Computed values

compound  symmetry  method  remark  energy of mixing from Sc2SbS and Sc2BiS in the Pmmn structure [meV/atom]
Bi₃Sc₈SbS₄  Fmm2, #42  r2SCAN+SOC  doubtful: it includes the strain energy of another functional's geometry  1.492